Calculated properties

Task: estimate the PET-OMAD-S+D3(BJ) (machine-learned potential) result for Bi₅Sb₃S₁₂ [No. 6].
Answer: formation energy from the elements -0.50 eV per atom

Task: estimate the DFT-r2SCAN result for Sc₃CuZnCd₂Si₂ [No. 38].
Answer: formation energy from the elements -0.52 eV per atom

Task: estimate the DFT-PBEsol result for MgBe₂Se₃ [No. 9].
Answer: formation energy from the elements -0.90 eV per atom

Q: What does r²SCAN-L give for CaMg₅Cu₂ [No. 71] (remark: doubtful: it includes the strain energy of another functional's geometry)?
A: The formation energy from the elements is -0.07 eV per atom.

Q: What does DFT-r2SCAN give for Sr₂Pt₄Si₃ [No. 119]?
A: The formation energy from the elements is -0.93 eV per atom.

Q: What does PET-OMat-S (machine-learned potential) give for MgNb2Ir3 [P4/mmm]?
A: The formation energy from the elements is -0.49 eV per atom.

Q: What does DFT-PBEsol give for Cs₄CdFeF₈ [No. 65]?
A: The formation energy from the elements is -2.46 eV per atom.

Q: What does MS1 give for Be₂SnSiAs₄ [No. 82]?
A: The formation energy from the elements is -0.25 eV per atom.

Task: estimate the DFT-HSE06 result for Rb₅AuO₂Te [No. 123].
Answer: formation energy from the elements -1.03 eV per atom

Q: What does DFT-PBEsol give for BaCa₂MgSn₂O₈ [No. 147]?
A: The formation energy from the elements is -2.35 eV per atom.

Task: estimate the DFT-PBEsol result for moganite (SiO2) [C2/c].
Answer: formation energy from the elements -2.88 eV per atom
Experiment gives SiO2 (alpha, P3121) a formation enthalpy of -910.94 kJ/mol, or -3.1471 eV/atom (298 K).

Q: What does DFT (LDA) give for GaMoO₄F [No. 129] (remark: doubtful: it includes the strain energy of another functional's geometry)?
A: The formation energy from the elements is -2.32 eV per atom.

Q: What does DFT (LDA) give for CsRbK₄Br₆ [No. 12]?
A: The formation energy from the elements is -2.25 eV per atom.

Task: estimate the PET-MAD-S 1.6 (machine-learned potential) result for Na₂CuAs [No. 63].
Answer: formation energy from the elements -0.47 eV per atom

Task: estimate the DFT-r2SCAN result for Au₃Ag₂In [No. 187].
Answer: formation energy from the elements 0.01 eV per atom

Q: What does SevenNet-l3i5+D3(BJ) (machine-learned potential) give for SiTe (silicon monotelluride) [No. 36] (remark: doubtful)?
A: The formation energy from the elements is -0.04 eV per atom.